DFT results

compound, symmetry, system, method, change in net magnetic moment per vacancy [μB]
RuW2Se4, P-1, neutral tungsten monovacancy, r2SCAN+rVV10, 0.00
HfSnO4, P21212, neutral oxygen monovacancy, DFT (r2SCAN), 0.00
Lu3Al5O12, Ia-3d, neutral O vacancy, DFT (r2SCAN), 0.00
BaCd4Al12TeSe8S12, Fmm2, neutral cadmium monovacancy, DFT (r2SCAN), 0.00
Ba8Zn4TaW3O24, Pm-3m, neutral oxygen monovacancy, DFT (r2SCAN), 0.00
La6PdI8, R-3, neutral iodine monovacancy, r2SCAN+rVV10, 1.86
Zr3AgHg2, Cmmm, neutral mercury monovacancy, DFT (r2SCAN), 0.96
Ca3GeTe4, R3m, neutral tellurium monovacancy, r2SCAN+rVV10, 0.00
HgMo2Te4, R-3m, neutral tellurium monovacancy, r2SCAN+rVV10, 0.00
Sr4AcAsSe4, I4/mmm, neutral selenium monovacancy, r2SCAN+rVV10, 0.26
Ca3Cd2As2Se2, R-3m, neutral Se vacancy, DFT (r2SCAN), 0.00
GaAsO4, C2221, neutral O vacancy, DFT (r2SCAN), 0.00